Computed values

Zr5TiN6 [C2/m], Hf substituting for Zr (site 1 of 3), 1 in 15
functional: r²SCAN+SOC
remark: doubtful: it includes the strain energy of another functional's geometry
substitution energy E$_{sub}$: 0.06 eV

Nb8MnReMo2 [C2/m]
functional: optPBE-vdW
computed band gap E$_{g}$: 0.00 eV

monoclinic Zr$_{4}$S$_{5}$SeTe$_{2}$ [Pm], point defect $\mathrm{N_{S}}$ (site 5 of 5), 1 in every 15 substituted
functional: rVV10
density of electronic states g(E) within roughly 0.4 eV on either side of the Fermi level: 0.159 states/eV per atom

cubic InCu$_{4}$Mg [F-43m], point defect $\mathrm{Au_{Cu}}$, 1 in every 16 substituted
functional: TM
remark: doubtful: it includes the strain energy of another functional's geometry
substitution energy E$_{sub}$: -0.21 eV

triclinic GaCsCl$_{3}$ [P-1], (010) slab, 6.6-Å-thick slab
functional: DFT (PBEsol)
E$_{vac}$ − E$_{CBM}$: 1.99 eV

InBiTe [Pnma], (010) surface, 8.9 Å film
functional: DFT (r2SCAN)
surface energy γ: 0.53 J/m2

trigonal ZnHg$_{3}$Cd$_{2}$S$_{6}$ [P3m1], point defect $\mathrm{V_{Hg}}$ (q = 0) (site 2 of 3), 48-atom cell, μ$_{i}$ = μ$_{i}$(pure element)
functional: vdW-DF-cx
remark: doubtful: it includes the strain energy of another functional's geometry
E$_{form}$: 2.93 eV

monoclinic AlAg$_{6}$ [C2/m], (001) slab, 6.3-Å-thick slab
functional: MACE-MPA-0 (machine-learned potential)
surface energy γ: 0.86 J/m2